Formula & Symmetry & System & Theory & Remark & Result \\
\hline
α-cristobalite SiO2(101) with 4.9 single silanols per nm² & - & band of the Ru-C stretch of CH bonded to two C and Ru (mixed with the skeletal bend at Ru bonded to five C and two O; skeletal bend at CH bonded to two C and Ru; one mode per cell) at the reacting site after the step O-H* + Ru(EtCp)(dmpd) → O-Ru(EtCp)* + Hdmpd (dmpd = 2,4-dimethylpentadienyl), 1.6 nm² cell & r2SCAN+rVV10 & such values missed their lab check in r2SCAN+rVV10; the product may have lower forms; less sure, as it couples to atoms that were held & harmonic vibrational wavenumber ν̃ 378 cm⁻¹; harmonic frequency of the deuterated isotopologue (D replacing H) 342 cm⁻¹ \\
wurtzite Al0.67Sc0.33N with Si on 12.5% of the cation sites and compensating vacancies on 4.17% of the cation sites & - & stress-free, one quasi-random Al24Sc16Si6N48 cell & r2SCAN+rVV10 & - & mean Born effective charge of Al, ⊥ c 2.66 e; Z*$_{33}$(Al), mean, with axis 3 along c 2.75 e; mean Born effective charge of Sc, ⊥ c 3.04 e; Z*$_{33}$(Sc), mean, with axis 3 along c 3.28 e; mean Born effective charge of Si, ⊥ c 3.28 e; Z*$_{33}$(Si), mean, with axis 3 along c 3.42 e \\
first transition state in the aqueous cleavage of the Si-O bond of SiF3-OAs(OH)2 (a cluster model of arsenic-doped oxide) by water (helped by H3PO4) & - & 3 further explicit waters, etchant at 1 mol/L, associative path; at this point: Si-O forms & B3LYP-D4/C-PCM & - & Si-O bond distance (bond to the leaving group) 1.599 Å; imag. freq. (abs. value) 139 cm⁻¹; interatomic distance r(Si-O) for the developing bond 2.288 Å; bond angle between the attacking and departing groups 81 deg \\
Ir & - & Nb$_{\mathrm{Ir}}$ center & DFT-PBEsol & this method missed its lab check & elastic dipole P, with P$_{ij}$ = P δ$_{ij}$ (positive for expansion of the host) 6.2 eV \\
P-4m2 Si$_{3}$Ge doped with 1.5×10²¹ cm⁻³ Bi (12.5% of the Ge sites) & - & ordered alloy, neutral dopants in a periodic supercell, undoped r2SCAN lattice parameters, without SOC & TASK on r2SCAN geometries & the same calculation in HSE06 missed its lab check & calculated E$_{g}$(charged) − E$_{g}$(neutral) for the undoped host with as many extra electrons in jellium -0.044 eV \\
one In atom on free-standing graphene with a divacancy whose 4 rim atoms are replaced by N & - & - & r2SCAN+rVV10 & not checked against measurements; leaving the opening costs more & activation energy for penetration of the sheet from the site where it lands 1.24 eV \\
the gas-phase dissociation SnOCl → SnCl + O & - & - & ωB97M-V//ωB97X-D3(BJ) & not checked against measurements & bond dissociation energy at 0 K 3.37 eV \\
reaction W(N(CH3)2)2* + H* → W(N(CH3)2)* + HN(CH3)2* on Si-terminated tetragonal WSi2(112) & - & - & harmonic transition-state theory on optB88-vdW//rev-vdW-DF2 & the same calculation in rev-vdW-DF2 missed its lab check on barriers; only an estimate, as no saddle converged & log10 k$_{fwd}$ (s⁻¹ per site, unit coverages) at 200 °C -0.5; log10 k$_{fwd}$ (s⁻¹ per site, unit coverages) at 300 °C 2.1; log10 k$_{fwd}$ (s⁻¹ per site, unit coverages) at 400 °C 4.0; log10 of the backward rate constant in site⁻¹ s⁻¹ at 300 °C and unit coverages 5.0 \\
monoclinic (P21/c) HfO2 & - & clamped to the polar phase's (001) plane at -3% biaxial strain, in its own lowest orientation & DFT (LDA) & not checked against measurements & tr(ε^S)/3 (static, relative) 16.5; strain-clamped static relative permittivity normal to the film, longest cell axis out of plane and unique twofold axis in plane 14.2; one third of the trace of the optical dielectric tensor 5.04; lowest principal low-frequency permittivity at constant strain, electronic plus ionic 13.9; intermediate principal value of the clamped static dielectric tensor 17.2; largest eigenvalue of the static dielectric tensor at fixed strain 18.4 \\
gaseous NF & - & name: nitrogen monofluoride & ωB97X-D3(BJ) & - & zero-point energy E$_{ZP}$ 0.075 eV; harmonic frequency ω$_{e}$ 1208 cm⁻¹ \\
gaseous CoO(OH)2 & - & name: dihydroxooxocobalt & ωB97X-D3(BJ) & - & charge on the Co atom from Hirshfeld population analysis (HPA) 0.52 e; Hirshfeld (stockholder) charge of the terminal O directly attached to the central Co -0.22 e; net Hirshfeld charge per coordinated OH group -0.15 e; spin population (Hirshfeld) of the cobalt atom 1.93; Hirshfeld atomic spin population of the lone oxygen atom on the central cobalt 0.77; Hirshfeld spin population on each OH ligand 0.15 \\
gaseous Ru(Me-amd)2 & - & Me-amd: N,N'-dimethylacetamidinato & PBE0-D3(BJ) & - & spin-state splitting E$_{BS}$-singlet − E$_{triplet}$ 29.3 kJ/mol \\
gas-phase dissociative electron attachment e⁻ + Zn(OtBu) → Zn + OtBu⁻ & - & - & PBE0-D3(BJ)//ωB97X-D3(BJ) & not checked against measurements & thermodynamic energy threshold E$_{thr}$ at 0 K -0.44 eV \\
aqueous-phase Si–N bond breaking by HCl in silicon nitride modeled by the Si(OH)$_{3}$-NHSiH$_{3}$ cluster & - & 3 more explicit waters, c(etchant) = 1 mol/L, etchant preassembled, direct reaction with no adduct, alternative to the lowest route found & DLPNO-CCSD(T)/CBS//B3LYP-D4 plus ωB97M-V/SMD solvation & this method missed its lab check; ωB97M-V's Si-N barriers are far below those from measured etch rates & Gibbs free energy barrier at 25 °C (largest rise from the reactants or any preceding minimum) 50.4 kJ/mol \\
clean Mo(110) & - & reaction MoO2(acac)2 → MoO(acac)2* + O* (MoO2(acac)2 = bis(acetylacetonato)dioxomolybdenum) at a full inhibitor layer of bis(dimethylamino)dimethylsilane (bound by SiMe2(NMe2)2 → SiC6H17N2* + ½ H2; 2.0 per nm²), A = 1.54 nm², P = 10 Pa & transition-state theory on optB88-vdW//r2SCAN+rVV10 & not checked against measurements; from a constrained structure, not a true saddle; the adsorbed precursor is ionized, so this holds only at about one per cell; the inhibitors move aside, over an unknown barrier; the product can fall back, so it assumes a further step that takes 1 s; the rate leaves out the wait in a deeper state, so may be far too fast; the top may be a constrained point on the way into the layer; with estimated vibrations & log₁₀ of the net reaction rate per surface site (s⁻¹) at 150 °C, side reactions ignored -5.0; log₁₀ of the net reaction rate per surface site (s⁻¹) at 250 °C, side reactions ignored -6.7; log₁₀ of the net reaction rate per surface site (s⁻¹) at 350 °C, side reactions ignored -8.5 \\
unsupported 6-cation-layer ZrO$_{2}$ (001) slab cleaved from the monoclinic P21/c phase & - & 2 NH$_{3}$ adsorbed on each surface per 27 Å² cell & r2SCAN+rVV10 & the same calculation in HSE06 missed its lab check; sensitive to the arrangement of H; the k-mesh can miss a band edge & depth of the bulk valence band maximum below the average of the two surface vacuum levels 4.66 eV \\
rutile (110) TiO$_{2}$/GeO$_{2}$ SL & - & 3 and 1 cation planes in turn, stress-free, space group Pmmm, the ideal rutile cell's axes a ≤ b, single domain at 0 K and fixed strain & r2SCAN+rVV10 with PBEsol's Born charges and ε∞ & this method missed its lab check; undoped rutile TiO2 comes out much too soft & average static permittivity ⟨ε$_{s}$⟩ 121; total (electronic + ionic) out-of-plane dielectric constant 49.4; static dielectric constant along a 74.0; static relative permittivity along the b axis 74.0; static dielectric constant along c 215 \\
Si-C cleavage by HF$_{2}$⁻(aq) in Si(CH$_{2}$SiH$_{3}$)$_{2}$(OH)-CH$_{2}$SiH$_{3}$ (cluster model for SiC or SiCO) & - & 3 further explicit waters, etchant at 1 mol/L, an alternative to the lowest path found, dissociative path & ωB97M-V/SMD//B3LYP-D4 & this method missed its lab check; rough, as a constrained structure stands in for a saddle & Gibbs free energy barrier at 25 °C (largest rise from the reactants or any preceding minimum) 169.8 kJ/mol \\
wurtzite GaN & P63mc & B on Ga's site next to a vacancy of Ga, net spin 2 μB at charge -1 and 1 μB at charge -2 & DFT-r2SCAN & such energies were too low in their lab check & vertical transition energy for radiative electron capture, initial charge state -1 0.61 eV; vertical photoionisation energy for electron release from charge state -2 1.34 eV; vertical luminescence energy for valence-band hole capture, initial defect charge -2 1.02 eV; Franck-Condon photoionization energy for hole release from charge -1 1.76 eV \\
ZrC & #225 & dissolved Ru, chemical potentials bounded by the elemental phases or spontaneous vacancy formation, competing compounds not considered & RPBE on r2SCAN geometries & the same calculation in r2SCAN missed its lab check; this route is in doubt & equilibrium activation energy for diffusion by the Zr vacancy mechanism, relative to its most stable site (Zr-rich limit) 8.94 eV; equilibrium activation energy for diffusion by the Zr vacancy mechanism, relative to its most stable site (C-rich limit) 8.07 eV \\
the reaction CH3C(CH2)CH3* → CH3C(CH2)CH2* + H* on N/Ti-terminated TiN(100) & - & - & harmonic transition-state theory on RPBE//rev-vdW-DF2 & - & log10 of the backward rate constant in site⁻¹ s⁻¹ at 300 °C and unit coverages 5.9; log10 γ at 300 °C, γ = reaction probability per gas-surface collision -18.3 \\
elementary step CH$_{3}$C(CH)OH* → CH$_{3}$C(CH)O* + H* at the Ni/Si-terminated (111) surface of NiSi & - & - & r2SCAN+rVV10//rev-vdW-DF2 & not checked against measurements & reaction energy E$_{rxn}$, non-interacting separate adsorbates -1.33 eV \\
elementary step Al(N(CH$_{3}$)$_{2}$)(C$_{2}$H$_{5}$)$_{2}$* ⟶ Al(C$_{2}$H$_{5}$)$_{2}$* + N(CH$_{3}$)$_{2}$* on Al/Sc-terminated Al$_{3}$Sc(111) & - & - & r2SCAN+rVV10//rev-vdW-DF2 & this method puts whole depositions too far uphill & reaction energy E$_{rxn}$, non-interacting separate adsorbates 0.21 eV \\
IrH(PF3)4 adsorbed on Si-terminated IrSi(011) (axes b < a < c) & - & - & r2SCAN+rVV10//rev-vdW-DF2 & the same calculation in rev-vdW-DF2 missed its lab check & E$_{ad}$ (negative = bound) -1.25 eV; ΔE$_{f}$ [Ir(s), HF(g), PH$_{3}$(g), H$_{2}$(g) reference] -9.88 eV \\